Crystal  Space group  Case  Functional  Density of states within about 0.2 eV of the Fermi level [states/eV per atom]
CuGa2AsTe2  -  (100)-oriented slab, about 10 Å thick, orientation given in the ordered crystal's axes, with bismuth in place of the outermost arsenic  DFT-PBEsol  0.132
RuRh2Pt  #139  (100) surface, t_film = 9.5 Å  DFT-PBEsol  1.339